| Formula | Space group | Case | Method | Unit cell dimension a [Å] | Unit-cell parameter b [Å] | c-axis lattice parameter [Å] | ρ [g/cc] | Mean nearest-neighbour distance [Å] | First-shell Ba bond distance (max.) [Å] | experiment |
|---|---|---|---|---|---|---|---|---|---|---|
| BaAl2O4 | C2, no. 5 | -3.6% uniaxial strain along [001] | PBEsol | 9.151 | 5.230 | 8.552 | 4.145 | 1.881 | 3.635 | unstrained BaAl2O4 (P63): density = 3.99 g/cm³ |